r2SCAN+rVV10 run on tantalum nickel germanide TaNiGe (space group Pnma, #62), (0 0 1)-oriented surface, 3.6 Å thick layer finished: density of states within about 0.2 eV of the Fermi level = 0.754 states/eV per atom